formula, space group, method, remark, energy of mixing from Sr2LiPd4Sb3 and Sr2HgPd4Sb3 in the P-4m2 structure [meV/atom]
Sr4LiHgPd8Sb6, I-42m, TM, doubtful: it includes the strain energy of another functional's geometry, -3.478